DFT results

With r²SCAN with HSE06 band edges, we obtain for a W antisite on the Mg site in double perovskite Sr2MgWO6 [No. 87] an emission width at 300 K (hole capture at charge +1) of 0.58 eV.
Calculations on H vacancy in SrNH [Pnma] with r²SCAN with HSE06 band edges yield an emission width at 300 K (electron capture at charge 0) of 0.53 eV.
Calculations on a W atom occupying a Ta lattice site in CaBi2Ta2O9 [No. 36] with r²SCAN with HSE06 band edges yield an emission width at 300 K (hole capture at charge 0) of 0.65 eV.
Calculations on the Nb self-interstitial in triclinic BiNbO4 with r²SCAN with HSE06 band edges (remark: further charges may be stable) yield an emission width at 300 K (hole capture at charge +4) of 0.58 eV.